Computed values

## EtOH adsorbed on bare α-quartz SiO2(0001), closed by siloxane bridges, intact molecule, surface coverage 0.70 nm^-2
r2SCAN+rVV10 results
shortest nonbonded distance from adsorbate H to surface O: 2.36 Å